crystal  space group  functional  remark  energy of mixing ΔE_mix (reference states: SiSbTe₃ and SiSbS₃, both in space group R-3) [meV/atom]
Si₂Sb₂Te₃S₃  P1  HSEsol  doubtful: it includes the strain energy of another functional's geometry  15.59